We ran r²SCAN on Cu4GaScTiZn (P4/mmm) and found that its elastic modulus c11 is 224 GPa, its elastic modulus c12 is 53.2 GPa, its elastic modulus c13 is 114 GPa, its elastic modulus c33 is 165 GPa, its elastic modulus c44 is 83.9 GPa and its elastic modulus c66 is 24.4 GPa. We ran r²SCAN on CuRh5Y6 (Cmmm) and found that its elastic modulus c44 is 37.0 GPa, its elastic modulus c55 is 37.2 GPa and its elastic modulus c66 is 30.1 GPa. We ran r²SCAN on CuS10Zr5 (P1) and found that its elastic modulus c45 is -1.0 GPa, its elastic modulus c46 is -2.1 GPa and its elastic modulus c56 is 18.5 GPa. When Ba3InN (C2/m) is calculated with r2SCAN+rVV10, the elastic modulus c11 is 34.1 GPa, the elastic modulus c12 is 17.7 GPa, the elastic modulus c13 is 4.4 GPa, the elastic modulus c22 is 38.9 GPa, the elastic modulus c23 is 6.5 GPa and the elastic modulus c33 is 65.7 GPa.